First-principles data

Q: What does r²SCAN give for Nb2 Ta1 in Cmcm?
A: The lattice constant a is 3.308 Å, the lattice constant b is 13.97 Å, the lattice constant c is 4.684 Å, the density is 11.26 g/cm³ and the mean distance to the nearest neighbour is 2.840 Å.

Task: estimate the HSE06 result for ordered Mg$_{0.2}$Zn$_{0.8}$S$_{0.6}$Te$_{0.4}$ in R3m.
Answer: volume 24.1 Å³ per atom

Task: estimate the rVV10+SOC result for C5 Si3 Ti2 in Imm2 (remark: doubtful: it includes the strain energy of another functional's geometry).
Answer: formation energy -0.16 eV per atom

Q: What does r²SCAN give for PtNi3 in R-3m (+3% shear strain between [1-100] and [0001])?
A: The mean distance to the nearest neighbour is 2.467 Å, the shortest distance from Ni to its first shell of neighbours is 2.419 Å and the longest distance from Ni to its first shell of neighbours is 2.664 Å.

Q: What does PBEsol give for Br3 Cd1 in C2?
A: The calculated band gap is 2.23 eV.

Q: What does r²SCAN give for A15 W3Si in Pm-3n?
A: The density of states within about 0.4 eV of the Fermi level is 0.405 states/eV per atom and the highest zone-centre vibration of the computed cell is 331.4 cm⁻¹.

Q: What does PBEsol+D3 give for CdZn2SSe2 in I-4m2?
A: The hole mass (harmonic mean over directions) is 0.255 m_e.

Q: What does r²SCAN give for Ca2Rh3Cu in R-3m?
A: The volume is 17.2 Å³ per atom.